{"formula": "HfNiSi2", "sg": "P4/nmm", "xc": "r²SCAN", "volumetric mass density [g/cc]": 8.26, "ΔE vs. competing phases [meV per atom]": 89, "cohesive energy of the solid [eV per atom]": 5.71, "DOS(E_F) [per eV per atom]": 0.52}
{"formula": "Nb4NiS8", "sg": "P63/mmc, #194", "xc": "r²SCAN", "heat of formation [eV per atom]": -1.2}
{"formula": "potassium zirconium fluoride (K2ZrF6)", "sg": "C2/c, #15", "xc": "r²SCAN", "heat of formation [eV per atom]": -3.7}
{"formula": "Rb2SiAs2", "sg": "Ibam, #72", "xc": "HSE", "theoretical direct band gap [eV]": 2.06}
{"formula": "MgDy2Si2", "sg": "P4/mbm, #127", "xc": "r²SCAN", "remark": "4f moments left out", "net magnetization [Bohr magnetons per atom]": 0.0}
{"formula": "Th2EuSrP4", "sg": "I-4m2, #119", "xc": "r²SCAN", "remark": "the magnetic order is undecided", "highest magnetic moment on any atom [μ_B]": 6.67, "μ_0M_s [T]": 0.00, "magnitude of the spin polarisation P at the Fermi energy [%]": 0.0, "lowest energy among non-FM spin configurations, referenced to FM [meV per magnetic atom]": -2}
{"formula": "K5IO6", "sg": "Cm, #8", "case": "species: H2O", "xc": "r²SCAN", "exothermicity of the H2O uptake reaction [eV per molecule]": 1.02, "first-step gravimetric H2O capacity [%]": 4.3}
{"formula": "LiKS", "sg": "P-6m2, #187", "xc": "GGA-PBE", "net magnetization [Bohr magnetons per atom]": 0.0}
{"formula": "Os3EuB2", "sg": "P6/mmm, #191", "xc": "r²SCAN", "compression modulus [GPa]": 252}
{"formula": "BaAg2SiS4", "sg": "I-42m", "xc": "r²SCAN", "V/N [Å3/atom]": 23}
{"formula": "ZrHf2Ba3O9", "sg": "P4/mmm, #123", "xc": "HSE", "V/N [Å3/atom]": 15}
{"formula": "Ca3Li3AsP2", "sg": "P-62m, #189", "xc": "HSE", "theoretical band-gap energy [eV]": 2.0}
{"formula": "Si3H3OBr7·H2O", "sg": "P1", "xc": "r2SCAN+D4", "volumetric mass density [g/cc]": 2.83}
{"formula": "Li5OCl3", "sg": "P4/nmm, #129", "case": "nonmagnetic calculation", "xc": "r²SCAN", "heat of formation [eV per atom]": -2.0}
{"formula": "Fe2Cs4O5", "sg": "C2, #5", "xc": "r2SCAN+rVV10", "volumetric mass density [g/cc]": 5.03, "cohesive energy of the solid [eV per atom]": 4.14}
{"formula": "TbS2", "sg": "P21/c", "xc": "r²SCAN", "V/N [Å3/atom]": 20}
{"formula": "NaReN2", "sg": "R-3m", "xc": "r²SCAN", "heat of formation [eV per atom]": -0.2}
{"formula": "Fe3O5", "sg": "C2/c, #15", "xc": "r2SCAN+U", "volumetric mass density [g/cc]": 4.98}
{"formula": "GaFeCa2O5", "sg": "Ima2, #46", "xc": "r²SCAN", "volumetric mass density [g/cc]": 4.30, "ΔE vs. competing phases [meV per atom]": -1, "cohesive energy of the solid [eV per atom]": 5.41}
{"formula": "BeCu2S2", "sg": "I-42d, #122", "xc": "HSE", "V/N [Å3/atom]": 14}
{"formula": "Ca2Co2SiC", "sg": "Immm", "xc": "r²SCAN", "heat of formation [eV per atom]": -0.3}
{"formula": "Li7Si2O10As", "sg": "P21, #4", "xc": "HSE", "theoretical direct band gap [eV]": 6.84}
{"formula": "Rh2TiMg", "sg": "Fm-3m, #225", "xc": "r²SCAN", "net magnetization [Bohr magnetons per atom]": 0.0}
{"formula": "KNaHfO3", "sg": "C2/c", "xc": "r²SCAN", "compression modulus [GPa]": 57}